Calculated properties

Bi$_2$YInO$_6$ in Pc, (001) biaxial strain, ε = +2.4%
functional: r2SCAN
E$_{strained}$ − E$_{unstrained}$: 9.397 meV atom⁻¹
half-trace of the in-plane stress tensor (compression negative): 4.404 GPa

Al$_2$B$_6$N$_5$P$_3$ in P3m1, +1% strain applied along the [1-100] axis
functional: PBEsol
E$_{strained}$ − E$_{unstrained}$: 0.985 meV atom⁻¹
uniaxial stress (+ tensile, − compressive): 3.167 GPa

3R graphite (C), +2% strain applied along the [0001] axis
functional: r2SCAN+rVV10
E$_{strained}$ − E$_{unstrained}$: 0.307 meV atom⁻¹
uniaxial stress (+ tensile, − compressive): 0.755 GPa

KRuBi2O6 in R3, -2.4% biaxial strain in the (0001) plane
functional: PET-OMat-S (machine-learned potential)
E$_{strained}$ − E$_{unstrained}$: 9.570 meV atom⁻¹
half-trace of the in-plane stress tensor (compression negative): -4.074 GPa